First-principles data

Q: What does DFT (PBEsol) give for scandium replacing tantalum at the 71-degree mixed (1/2)⟨111⟩ dislocation in Ta in Im-3m, no. 229 (Burgers vector b = 1/2⟨111⟩, ξ = ⟨111⟩, glide on (110), linear defect density of 1 per 8.5 Å)?
A: The distance from Sc to its nearest atom (at the core) is 2.88 Å, the Löwdin charge of Sc (at the core) is 0.35 e, the distance of its best site from the core's centre is 2.3 Å and the excess Voronoi volume of its best site in the clean core is 9.8 %.